{"compound": "AuV₈", "space_group": "I4/mmm", "system": "-1% (001) biaxial strain", "method": "HSE12", "density of states N(E) averaged over approximately E_F ± 0.2 eV [states/eV per atom]": 0.610, "E(ε) − E(0) [meV atom⁻¹]": 2.655, "average in-plane stress (σ_xx + σ_yy)/2 (tensile > 0) [GPa]": -3.076}
{"compound": "CuMo₂Rh", "space_group": "P4/mmm", "system": "constrained to the Mo₂IrRh lattice", "method": "BEEF-vdW", "density of states N(E) averaged over approximately E_F ± 0.2 eV [states/eV per atom]": 1.067, "average electron speed at the Fermi level [10⁵ m/s]": 3.385}
{"compound": "CoGeN₂", "space_group": "P6₃/mmc", "method": "HSE", "density of states N(E) averaged over approximately E_F ± 0.2 eV [states/eV per atom]": 0.408, "G_H [GPa]": 72.69, "Young's modulus (Voigt–Reuss–Hill average) [GPa]": 195.9, "elastic tensor component C11 [GPa]": 232.7, "elastic tensor component C12 [GPa]": 154.0, "elastic tensor component C13 [GPa]": 180.9}
{"compound": "NWZr", "space_group": "Imma", "system": "constrained to the TiWN lattice", "method": "GGA-PBEsol", "density of states N(E) averaged over approximately E_F ± 0.2 eV [states/eV per atom]": 0.373, "direction-averaged Drude plasma frequency [eV]": 4.824, "(ρλ)_avg over directions [10⁻¹⁶ Ω m²]": 12.10}
{"compound": "LuAl2Si2", "space_group": "P-3m1", "method": "PBEsol+D3", "density of states N(E) averaged over approximately E_F ± 0.2 eV [states/eV per atom]": 0.287}
{"compound": "MoPt₂W", "space_group": "I4/mmm", "system": "constrained to the WMoRh₂ lattice", "method": "r²SCAN", "density of states N(E) averaged over approximately E_F ± 0.2 eV [states/eV per atom]": 0.827, "average electron speed at the Fermi level [10⁵ m/s]": 3.884, "direction-averaged Drude plasma frequency [eV]": 5.266, "in-plane Drude plasma frequency [eV]": 5.053, "free-carrier plasma energy in the c direction [eV]": 5.667, "(ρλ)_avg over directions [10⁻¹⁶ Ω m²]": 9.129}
{"compound": "Ir₂NiPt", "space_group": "I4̄m2", "method": "HSE", "density of states N(E) averaged over approximately E_F ± 0.2 eV [states/eV per atom]": 0.812, "average electron speed at the Fermi level [10⁵ m/s]": 4.574}
{"compound": "AsGeMo", "space_group": "P4/nmm", "method": "GGA-PBEsol", "density of states N(E) averaged over approximately E_F ± 0.2 eV [states/eV per atom]": 0.759, "direction-averaged Drude plasma frequency [eV]": 3.812, "in-plane Drude plasma frequency [eV]": 4.066, "free-carrier plasma energy in the c direction [eV]": 3.245, "(ρλ)_avg over directions [10⁻¹⁶ Ω m²]": 12.04, "ρ_0λ within the basal plane [10⁻¹⁶ Ω m²]": 10.71}